At the PBE+D3 level, bismuthinite (Bi2S3) in No. 62 shows an electronic permittivity of 14.9. Experimentally, it has an electronic permittivity of 10.9 (orthorhombic).
At the PBE level, chalcopyrite ZnGeAs2 in No. 122 shows an isotropic shear modulus of 37.2 GPa, an isotropic Young's modulus of 92.4 GPa, an isotropic Poisson's ratio of 0.241, an elastic constant C11 of 93.6 GPa, an elastic constant C12 of 41.9 GPa and an elastic constant C13 of 42.6 GPa.